Calculated properties

| formula | case | method | remark | result |
|---|---|---|---|---|
| a bilayer of α-In2Se3 (fourfold side down) midway between AbBcA BaAcB and AbBcA CbBaC stacking | sites lettered from the bottom, anions in capitals | optB86b-vdW | not checked against measurements; rough, as the gap is nearly or fully closed; a layer's own planes slip at some shifts, so it may keep its form only by symmetry; sensitive to the choice of valence shells | energy relative to AbBcA BaAcB stacking 21.73 meV per unit cell; vdW gap d_vdW (atomic plane to atomic plane) 3.115 Å |
| bilayer of α-In2Se3-type Ga2S3 (fourfold side down) in AbBcA CbBaC stacking | site letters run upward through the stack, cations lowercase and anions uppercase | r²SCAN+rVV10 | not checked against measurements | energy relative to AbBcA BaAcB stacking 2.12 meV per unit cell; Δφ (electrostatic potential in vacuum, above minus below) -3162.5 mV; transferred electron density Δn (bottom layer → top layer) -0.65 ×10¹² cm⁻² |
| bilayer of α-In2Se3-type In2S3 (fourfold side down) in AbBcA AcCbA stacking | site letters run upward through the stack, cations lowercase and anions uppercase | LDA | not checked against measurements; rough, as the gap is nearly or fully closed; a layer's own planes slip at some shifts, so it may keep its form only by symmetry | energy relative to AbBcA BaAcB stacking 81.82 meV per unit cell; vdW gap d_vdW (atomic plane to atomic plane) 3.641 Å; Δφ (electrostatic potential in vacuum, above minus below) -2657.7 mV |